{"compound": "the gas-phase silylation MoCl4 + SiH4 → Mo(SiH3)Cl3 + HCl", "method": "transition-state theory with Eckart tunneling on ωB97M-V//ωB97X-D3(BJ)", "remark": "not checked against measurements", "log10 of the reaction probability per collision (100 °C, high-pressure limit)": -22.8, "log10 of the reaction probability per collision (200 °C, high-pressure limit)": -18.6, "log10 of the reaction probability per collision (300 °C, high-pressure limit)": -15.9, "log10 of the reaction probability per collision (400 °C, high-pressure limit)": -13.9}
{"compound": "the gas-phase reaction HfCl4 + SiH(OSiH3)3 → HfHCl3 + SiCl(OSiH3)3", "system": "second reactant: a molecular model of a hydride; surface modeled: silica", "method": "transition-state theory with Eckart tunneling on r2SCAN-D4//ωB97X-D3(BJ)", "remark": "not checked against measurements; another of the model's groups binds in the highest saddle, which may lie too low", "log10 of the rate constant in cm³ molecule⁻¹ s⁻¹ (100 °C, high-pressure limit)": -25.4, "log10 of the rate constant in cm³ molecule⁻¹ s⁻¹ (200 °C, high-pressure limit)": -23.4, "log10 of the rate constant in cm³ molecule⁻¹ s⁻¹ (300 °C, high-pressure limit)": -22.1, "log10 of the rate constant in cm³ molecule⁻¹ s⁻¹ (400 °C, high-pressure limit)": -21.1}
{"compound": "fluorinated wurtzite ZnO(10-10), with 11.9 F per nm²", "system": "surface Zn atom (bonded to 2 F and O, and to Cl of the adsorbate; 1.4 Å below the adsorbate-free surface's top heavy atom) beside reacted HfCl4 (split into Cl3Hf (on F, O and Zn) and Cl (on Zn)), θ = 0.75 nm⁻²", "method": "PBEsol ΔSCF on r2SCAN+rVV10 geometries", "remark": "its lab check passed, but had no case like this; the surface is metastable, as it has a lower form; other products may be lower", "core-level Zn 2p3/2 binding-energy shift (relative to the substrate's own line) [eV]": 1.11}
{"compound": "N_O defect in amorphous InGaZnO4 with a low mass density of 5.53 g cm⁻³", "system": "first shell of the O site before the defect is introduced: Ga at 1.90 Å, In at 2.25, 2.25 and 2.32 Å", "method": "DD-PBE0", "remark": "a learned potential made the glass; not checked against measurements, and a related check on crystals missed; one site in one model", "transition level below conduction band (+1/-1) [eV]": 1.21, "transition level above valence band (+1/-1) [eV]": 2.43}
{"compound": "reaction cyclo[CH(SiH3)CHCHCHCH]* → cyclo[CH(SiH2)CHCHCHCH]* + H* on Si/Ti-terminated C54-TiSi2(131) (axes a < b < c)", "method": "rev-vdW-DF2", "remark": "not checked against measurements; an adsorbate has partly split", "reaction energy (each species adsorbed separately) [eV]": -0.08}
{"compound": "ferroelectric orthorhombic HfO2", "system": "silicon on the hafnium site, charge -1, spin 1/2, about C1 symmetry, nucleus: O with 1 Si at 1.70 Å and 2 Hf at 2.09 to 2.24 Å, 1.7 Å from the atom with the most spin", "method": "DD-PBE0 on HSE06 geometries", "remark": "the electron may be partly the host's own", "isotropic ¹⁷O hyperfine coupling a [MHz]": -34.5, "axial ¹⁷O hyperfine coupling b (A∥ = a + 2b) [MHz]": -6.29, "net spin on the atom (in its Voronoi cell) [electrons]": 0.038}
{"compound": "gas-phase ion-pair formation e⁻ + SiPhCl3 → SiPhCl2⁺ + Cl⁻ + e⁻", "method": "PBE0-D3(BJ)//ωB97X-D3(BJ)", "remark": "not checked against measurements", "thermochemical threshold energy at 0 K [eV]": 7.94}
{"compound": "GaAs", "space_group": "F-43m", "system": "decohesion at a (110) layer of interstitial hydrogen atoms, H sheet density 8.8 nm⁻² (2 per primitive in-plane cell), no net charge, cleaved between atomic layers 2.00 Å apart, mixed Ga/As termination on each side", "method": "HSE06 on r2SCAN geometries", "remark": "not checked against measurements; the guests' form in the crystal is probably only metastable", "change in the relaxed work of separation per H atom (its segregation energy from the crystal to the new surface, negative if it embrittles) [eV]": -0.67, "relative change in the relaxed work of separation (from the pure crystal's) [%]": -70.3, "relaxed work of separation (both faces together) [J/m²]": 0.397}
{"compound": "SiMeCl3 adsorbed on bare Ru(0001)", "system": "coverage 0.99 per nm², reacted: split into SiCH3Cl2 (on Ru) and Cl (on Ru), 1 Si-Cl bond opened", "method": "vdW-DF2", "remark": "the same calculation in r2SCAN+rVV10 missed its lab check; other products may be lower", "reactive adsorption energy from the gas (negative if exothermic) [eV]": -1.81}
{"compound": "In-doped layered hexagonal Ga0.75Sc0.25N (12.5% of cation sites, layers held flat)", "system": "fully relaxed Ga30Sc12In6N48 supercell, one special quasi-random structure", "method": "r2SCAN+rVV10", "mean Bader charge of Ga [e]": 1.67, "mean Bader charge of In [e]": 1.62, "mean Bader charge of Sc [e]": 1.90, "mean Bader charge of N [e]": -1.72}
{"compound": "asymmetric 50.1° grain boundary (2 -3 0)/(-2 8 -7) (Σ39) in bcc W", "method": "DFT-r2SCAN", "radius of the largest interstitial hole, to the nearest nucleus [Å]": 2.25}
{"compound": "product complex of the gas-phase abstraction TiCpCl3 + H → TiCpCl2 + HCl", "system": "S = 1/2", "method": "PW6B95-D3(BJ)//ωB97X-D3(BJ)", "remark": "not checked against measurements", "enthalpy at 298 K relative to the separated reactants [kJ/mol]": -113.5}